Simulation summary

DFT-PBEsol run on S₂SiTe₃Y₆(010) surface (space group No. 12), film 12.2 angstroms in thickness finished: γ_surf = 0.94 J/m2
DFT-PBEsol run on Cr4Ni (space group Fmmm), (010) surface, 7.7 Å film finished: γ_surf = 3.28 J/m2